First-principles data

Within rVV10, an isolated sheet of NbPo2H (R3m, #160) (number of layers: 2) is found to have an ionization potential of 4.45 eV.